Calculated properties

We ran r2SCAN on an unrelaxed geometry taken from a crystal on gaseous Co(C12H28NSi2)2 (C12H28NSi2 has SMILES CC(C)(C)C(=C[Si](C)(C)C)[N-][Si](C)(C)C) (from the crystalline phase in C2/c with Z_prim = 2) and found that its E[S = 3/2] − E[S = 1/2] is 136 kJ/mol and its E[S = 5/2] − E[S = 1/2] is 445 kJ/mol.